Ba4Se3Te (I4/mmm) by r²SCAN => calculated band gap 2.2 eV
MgRhZn (I4mm) by SCAN+rVV10 => calculated band gap 0.0 eV
wurtzite-stannite CdCu2S4Si, +1.5% uniaxial strain along [010], other dimensions held by GLLB-SC => calculated band gap 2.6 eV; vs lab value: unstrained CdCu2S4Si (wurtz-stannite, Pmn21): band gap = 2.45 eV (300 K, indirect)
CaAg2 (Imma), +3% biaxial strain in the (010) plane, other dimensions held by r2SCAN+D3(BJ)-ATM => calculated band gap 0.0 eV